Calculated properties

the reaction Si2H6* + F* → SiH3SiH2* + HF* on Si-terminated Mo3Si(110) was studied in harmonic transition-state theory on optB88-vdW//rev-vdW-DF2 (remark: the same calculation in rev-vdW-DF2 missed its lab check on barriers; an adsorbate has partly split), where its log10 of the forward rate constant in s⁻¹ (200 °C, per site at unit coverages) equals -0.3, its log10 of the forward rate constant in s⁻¹ (300 °C, per site at unit coverages) equals 2.0, its log10 of the forward rate constant in s⁻¹ (400 °C, per site at unit coverages) equals 3.7 and its log10 of the backward rate constant in s⁻¹ (300 °C, per site at unit coverages) equals 8.0.

Within harmonic transition-state theory on r2SCAN+rVV10//rev-vdW-DF2, (CH3)2NNH2* → N(CH3)2* + NH2* on the N-terminated ε-TaN(10-11) surface (remark: the same calculation in rev-vdW-DF2 missed its lab check on barriers) is found to have a log10 of the forward rate constant in s⁻¹ (200 °C) of 9.9, a log10 of the forward rate constant in s⁻¹ (300 °C) of 10.5, a log10 of the forward rate constant in s⁻¹ (400 °C) of 11.0, a log10 of the backward rate constant in s⁻¹ (300 °C, per site at unit coverages) of -20.8 and a log10 of the reaction probability per collision from the gas (300 °C) of 0.0.